ε-Ti2N (P42/mnm), (001) surface, 7.6 Å film
functional: DFT (PBEsol)
workfunction: 3.22 eV